DFT results

With DFT-r2SCAN, we obtain for the (10-14) surface of RuMgLa2O6 [#148] (top layer 2 O, then La2MgRuO2, from the bulk band edges) an electron affinity χ of 3.93 eV.